First-principles data

α-cristobalite SiO2(101) slab bearing 4.9 single silanols (≡Si-OH) per square nanometer of surface, band of the antisymmetric N-C stretch of CH3 bonded to N (mixed with the rock of CH3 bonded to N; the lower in wavenumber of 2 such; one mode per cell) at the reacting site after the step O-H* + SiMe2(NMe2)2 → O-SiMe(NMe2)2* + CH4, 1.6 nm² supercell; rev-vdW-DF2 (remark: the product may have lower forms); mean bond length ⟨r⟩ of the stretching bonds 1.472 Å